First-principles data

WC predicts that CsH2RbTe2 (Pm) (on the lattice of CsRbH2Se2) has a theoretical band gap Eg of 2.16 eV. DFT-PBEsol gives AcNaSe2Sr2Te2 (P2/m) (+3% uniaxial strain along [010], other dimensions held) a theoretical smallest direct gap of 1.256 eV. PET-OMAD-S+D3(BJ) (machine-learned potential) predicts that Na2TeBr4I2 (C2/m) has a VRH shear modulus G of 6.81 GPa, a Hill Young's modulus EH of 18.43 GPa, a Poisson's ratio (Hill) of 0.353, a polycrystalline longitudinal sound velocity of 2.577 km/s, a transverse sound velocity vt of the polycrystalline aggregate of 1.228 km/s and a Debye temperature derived from elastic moduli of 131.6 K. DFT-r2SCAN gives Eu3LaPo4 (Pm-3m) a net magnetization of 2.66 μ_B/atom. DFT-PBEsol gives Nb2Pd (P4/nmm) a DOS near EF (about ±0.2 eV) of 0.825 states/eV per atom, a ħω_p (directional average) of 4.909 eV, a basal-plane Drude plasma energy ħω_p of 5.273 eV, a ħω_p,c of 4.083 eV, a mean ρ0 × λ over crystal directions of 9.784 10⁻¹⁶ Ω m² and a bulk resistivity × MFP, basal plane of 8.439 10⁻¹⁶ Ω m². MACE-MPA-0 (machine-learned potential) gives CdPt5 (P4/mmm) (remark: without LO-TO splitting) a highest Γ-point phonon frequency of 170 cm-1. DFT-r2SCAN predicts that F6GeLiRb (P312) (+3.6% shear strain between [0001] and [1-100]) (remark: without LO-TO splitting) has a highest Γ-point phonon frequency of 613 cm-1. DFT (LDA) gives YTiHfIr2 (I-4m2) (remark: doubtful: it includes the strain energy of another functional's geometry) an enthalpy of formation of -0.73 eV per atom. PET-OMat-S+D3(BJ) (machine-learned potential) gives Ga2NAs (P3m1) a volume per atom of 16.8 Å³/atom. DFT-HSE06 gives NbRh (P4/mmm) a theoretical band gap Eg of 0.00 eV. Experiment gives NbRh (P4/mmm) a band gap of 0 eV (L1_0, a metal, no gap). SevenNet-l3i5 (machine-learned potential) predicts that F6InNaRb2 (I4/m) has a volume per atom of 17.4 Å³/atom. r²SCAN+SOC gives Hf3TiCN3 (Pmmm) an enthalpy of formation of -1.71 eV per atom. DFT-r2SCAN gives As4CdGeSiZn (I-4) a DOS near EF (about ±0.4 eV) of 0.107 states/eV per atom, a highest Gamma-point phonon wavenumber of the calculated cell of 388.9 cm-1 and an alloy formation enthalpy from the I-42m parent compounds Zn2GeSiAs4 and Cd2GeSiAs4 of 7.508 meV atom⁻¹. DFT-PBEsol gives SrCaAuSb (F-43m) a min. optical phonon freq. at Γ (imag. as negative) of 44.91 cm-1. DFT-r2SCAN gives MoRu3 (Pmmn) a calculated density of 11.85 g/cc, a mean nearest-neighbour (NN) spacing of 2.673 Å, a unit-cell parameter a of 4.324 Å, a length of lattice vector b of 5.465 Å, a unit-cell edge length c of 4.734 Å and a minimum distance from Ru to any other atom of 2.672 Å. DFT-PBEsol gives AgAuCdGeTe4 (I-4) an enthalpy of formation of -0.09 eV per atom. DFT-PBEsol predicts that BiCaIO2 (Cmcm) has an enthalpy of formation of -1.94 eV per atom. DFT-HSE06 predicts that cesium hexafluoroiodate(V) (R-3m) has a min. optical phonon freq. at Γ (imag. as negative) of -107.7 cm-1. PET-OMAD-S (machine-learned potential) gives Cs4Pt2S2SeTe (Cm) a volume per atom of 31.0 Å³/atom. DFT-PBEsol gives GaRh2V (P4/mmm) a volume per atom of 13.3 Å³/atom. MS1 gives Ga3IrRh2 (P4/mmm) a theoretical band gap Eg of 0.00 eV. OFR2 gives CoAu3 (R-3m) a net magnetization of 0.49 μ_B/atom. DFT-PBEsol gives Pt2Si2Zn (C2/m) a DOS near EF (about ±0.2 eV) of 0.283 states/eV per atom, a VRH shear modulus G of 60.74 GPa, a Hill Young's modulus EH of 161.9 GPa, a ħω_p (directional average) of 4.387 eV, a mean ρ0 × λ over crystal directions of 17.48 10⁻¹⁶ Ω m² and a Poisson's ratio (Hill) of 0.333. DFT-PBEsol gives CdP8Zn3 (P1) a bulk modulus of 73 GPa.